Simulation summary

## wurtzite GaN (space group P6_3mc), Zn interstitial, uncharged defects, concentration 1×10^20 cm^-3
PBEsol (partly with r²SCAN force constants) + T-matrix and Boltzmann transport results
remark: the same calculation in r2SCAN missed its lab check
⟨τph-def⁻¹⟩ at 1 THz (IFC perturbation only): 0.085 ns⁻¹
⟨τph-def⁻¹⟩ at 1.5 THz (IFC perturbation only): 0.49 ns⁻¹
⟨τph-def⁻¹⟩ at 2 THz (IFC perturbation only): 2.0 ns⁻¹
⟨τph-def⁻¹⟩ at 3 THz (IFC perturbation only): 31 ns⁻¹
⟨τph-def⁻¹⟩ at 4 THz (IFC perturbation only): 110 ns⁻¹
⟨τph-def⁻¹⟩ at 6 THz (IFC perturbation only): 99 ns⁻¹

## clean (110) surface of tungsten, Ni atom (in C3NiO3; bonded to 3 C, and to 3 W of the surface) of the adsorbed product of the step Ni(CO)4 → Ni(CO)3* + CO*, adsorbate coverage of 0.88 per nm²
r²SCAN ΔSCF on r²SCAN+rVV10 geometries results
remark: its lab check passed, but had no case like this; its calibration, in a metal, may not carry over; the product may have lower forms; less sure for a transition metal in a compound
BE(Ni 2p3/2) relative to the Fermi edge with single-line experimental calibration: 853.47 eV

## V_O + 2 H near the a-La2O3/a-HfO2 interface, in the amorphous HfO2, 0.5 Å away from interface 1
HISS results
remark: one site in one model; its depth differs with its charge; not checked against measurements
Eb relative to 2 free H atoms (positive if bound), at fixed charge q = +1: 5.07 eV

## zinc-blende GaAs (space group F-43m), O-O pair (O_As–O_As), charge +2, C2v symmetry, atom: one of the defect's two O, with 3 Ga as neighbours
DFT-r2SCAN results
Einstein frequency along the stiffest axis (all other atoms fixed): 409 cm^-1
single-atom vibrational frequency along the axis of intermediate stiffness with all other atoms frozen: 381 cm^-1
ν̃_E (softest axis, all other atoms fixed): 266 cm^-1